Calculated properties

1. polar orthorhombic (Pca21) Hf0.5Zr0.5O2 with Ca on 3.12% of the cation sites and compensating vacancies on 1.56% of the O sites, clamped to the polar phase's (001) plane at -1% biaxial strain, in its own lowest orientation, one quasi-random Zr16Hf15CaO63 cell: r2SCAN+rVV10 mean Bader charge on Ca atoms 1.57 e, mean Bader charge on Hf atoms 2.73 e, mean Bader charge on Zr atoms 2.69 e, mean Bader charge on O atoms -1.36 e